At the BEEF-vdW level, η-AuSn4 (space group No. 68) shows an average DOS within approximately ±0.4 eV of the Fermi level of 0.449 states/eV per atom.

At the DFT (r2SCAN) level, a thin (110)-oriented layer of Nb4Mo (~10 Å thick ({310} of the parent cubic lattice), outermost Nb replaced by Ta) shows a work function Φ of 3.83 eV.

At the hybrid DFT (HSE06) level, BNbO4(1 1 0) surface (space group No. 216) (13.4 Å thick layer) shows a calculated band-gap energy of 3.03 eV.

According to PBEsol+D3, an In-on-Mg substitution (InMg) (site 2 of 2) in Mg3Zn4O7 (space group No. 44) (1 of 6 replaced) (remark: doubtful: it includes the strain energy of another functional's geometry) has a substitutional energy of 3.16 eV.

At the DFT (r2SCAN) level, L21 VCo2Ga (remark: doubtful: the average over energy may be far from the value at the Fermi level itself, and can even change the other way) shows a spin polarization near the Fermi level of 75.15 %.

According to HISS, a thin (11-20)-oriented layer of SrBiO3 (film thickness ~12 Å, plane indexed on the ordered lattice, Se replacing the outermost O atoms) has a calculated band-gap energy of 1.83 eV.

According to DFT (r2SCAN), TiTaAl4(0 1 0) surface (space group No. 63) (12.2 Å thick layer) (remark: doubtful) has an average DOS within approximately ±0.2 eV of the Fermi level of 0.387 states/eV per atom.

At the DFT (r2SCAN) level, a Pt-on-vanadium substitution (Pt_V) in scheelite LuVO4 (1 of 4 replaced) shows a c lattice constant of 10.83 angstrom, an average bond length at the dopant site (4 nearest neighbors) of 1.929 angstrom and a volumetric strain based on volume per atom of 0.498 %.